Computed values

S on N's site with added H near the interface of Si3N4 on the polar faces of GaN, 3.9 Å into the GaN from interface 1, the Ga face, (0001), of GaN against Si3N4 | hybrid DFT (HSE06) (remark: one site in one model; a metastable level; this method missed its lab check) | E(+2/+1) − EV, with EV of GaN 3.21 eV | E(+1/0) − EV, with EV of GaN 2.08 eV